{"compound": "cristobalite-like GeSe2", "space_group": "I-42d", "system": "aluminum-for-germanium substitution", "method": "DD-RSH-CAM", "remark": "further charges may be stable", "charge-state transition level (+1/−1) referenced to the VBM [eV]": 0.57, "charge-state transition level (+1/−1) under the CBM [eV]": 2.43}